DFT results

Within r2SCAN+rVV10, GeSiH2Cl6 (Pmn21) is found to have a formation energy of -1.01 eV/atom.

the barium beryllium oxide BaBeO2 (I-42d) was studied in HSE06 hybrid DFT, where its formation energy equals -2.54 eV/atom.